[r2SCAN+rVV10] Sr3Ca4Bi4 [Immm]: Sr 4d PDOS at EF (states/eV/Sr atom) = 0.27, Ca 3d PDOS at EF (states/eV/Ca atom) = 0.43, Bi 6s PDOS at EF (states/eV/Bi atom) = 0.007, Bi 6p PDOS at EF (states/eV/Bi atom) = 0.074
[r2SCAN] CrRh6Al5 [Immm]: Cr 3d PDOS at EF (states/eV/Cr atom) = 1.19, Rh 4d PDOS at EF (states/eV/Rh atom) = 0.37, Al 3p PDOS at EF (states/eV/Al atom) = 0.081
[r2SCAN] ilmenite silver bismuthate: Ag 4d PDOS at EF (states/eV/Ag atom) = 0.43, Bi 6s PDOS at EF (states/eV/Bi atom) = 0.002, Bi 6p PDOS at EF (states/eV/Bi atom) = 0.003, O 2p PDOS at EF (states/eV/O atom) = 0.10
[r2SCAN] Pt4Ag [R-3m]: Pt 5d PDOS at EF (states/eV/Pt atom) = 1.44, Ag 4d PDOS at EF (states/eV/Ag atom) = 0.11
[r2SCAN] Ti6MnP2 [P-62m]: Ti 3d PDOS at EF (states/eV/Ti atom) = 0.69, Mn 3d PDOS at EF (states/eV/Mn atom) = 0.49, P 3p PDOS at EF (states/eV/P atom) = 0.057
[r2SCAN] CuZr5S10 [P1]: Cu 3d PDOS at EF (states/eV/Cu atom) = 0.14, Zr 4d PDOS at EF (states/eV/Zr atom) = 0.85, S 3p PDOS at EF (states/eV/S atom) = 0.11
[r2SCAN] Nd3Os [Pnma]: Nd 5d PDOS at EF (states/eV/Nd atom) = 0.87, Os 5d PDOS at EF (states/eV/Os atom) = 0.39
[r2SCAN+rVV10] Nb2MoSe4S2 [R3m]: Nb 4d PDOS at EF (states/eV/Nb atom) = 0.18, Mo 4d PDOS at EF (states/eV/Mo atom) = 0.018, Se 4p PDOS at EF (states/eV/Se atom) = 0.024, S 3p PDOS at EF (states/eV/S atom) = 0.005
[r2SCAN] BaAuAlSn2 [I4mm]: Ba 5d PDOS at EF (states/eV/Ba atom) = 0.26, Au 5d PDOS at EF (states/eV/Au atom) = 0.093, Al 3p PDOS at EF (states/eV/Al atom) = 0.28, Sn 5s PDOS at EF (states/eV/Sn atom) = 0.067, Sn 5p PDOS at EF (states/eV/Sn atom) = 0.40
[r2SCAN+U] Cu3ZnCo4O12 [Im-3]: Cu 3d PDOS at EF (states/eV/Cu atom) = 0.018, Zn 3d PDOS at EF (states/eV/Zn atom) = 0.020, Co 3d PDOS at EF (states/eV/Co atom) = 0.48, O 2p PDOS at EF (states/eV/O atom) = 0.37
[r2SCAN] Gd2Au2Sn [P4/mbm]: Gd 5d PDOS at EF (states/eV/Gd atom) = 0.51, Gd 4f PDOS at EF (states/eV/Gd atom) = 0.043, Au 5d PDOS at EF (states/eV/Au atom) = 0.040, Sn 5s PDOS at EF (states/eV/Sn atom) = 0.035, Sn 5p PDOS at EF (states/eV/Sn atom) = 0.29
[r2SCAN] Sc3Fe2RhGe3 [Amm2]: Sc 3d PDOS at EF (states/eV/Sc atom) = 0.37, Fe 3d PDOS at EF (states/eV/Fe atom) = 0.72, Rh 4d PDOS at EF (states/eV/Rh atom) = 0.41, Ge 4s PDOS at EF (states/eV/Ge atom) = 0.011, Ge 4p PDOS at EF (states/eV/Ge atom) = 0.18